- a free-standing (111) film of 5 cation layers cut from polar orthorhombic (Pca21) ZrO2, polar axis c, at +3% biaxial strain, with 1 × (OH⁻ added on the positive face and H⁺ added on the negative face) per 49 Å² cell: r²SCAN+rVV10 (remark: not checked against measurements) σ11 for bulk material strained to match the film (axis 1 along the 7.39 Å in-plane cell edge, tension positive) 8.37 GPa, bulk stress σyy at the same strain (y in-plane and perpendicular to the 7.39 Å cell edge, tension positive) 8.00 GPa, abs(σxy) of the bulk at equal strain (x ∥ 7.39 Å cell edge, xy = film plane) 1.00 GPa, surface stress σs parallel to the 7.39 Å side of the cell (+ tensile, − compressive) 3.51 N/m, in-plane surface stress normal to the 7.39 Å lattice vector (positive = tensile) 2.26 N/m, shear surface stress along the 7.39 Å cell edge (absolute value) 0.46 N/m